First-principles data

Task: estimate the LDA result for an isolated sheet of TiPt2S2Se4 (uniaxial strain of +2% parallel to the shortest primitive vector) (remark: doubtful: the k-points may have missed a band edge, or a crossing of bands).
Answer: electron effective mass m* 1.06 mₑ

Q: What does PBE+D3(BJ) give for ordered GaSe0.25S0.75 (P3m1) (under biaxial strain of -0.8% in the (0001) plane)?
A: The lowest q = 0 optical phonon frequency ν_opt (minus sign if imaginary) is 19.32 cm-1, the relative permittivity εr (electronic contribution, averaged over directions) is 6.843 and the directionally averaged long-wavelength refractive index is 2.616.

Task: estimate the LDA result for mercury indium sulfide (HgIn2S4) (P-42m).
Answer: directionally averaged hole effective mass (harmonic mean) 0.826 mₑ

Task: estimate the PBE+U result for NaAuRe2O8 (I-4) (remark: doubtful).
Answer: directionally averaged hole effective mass (harmonic mean) 3.191 mₑ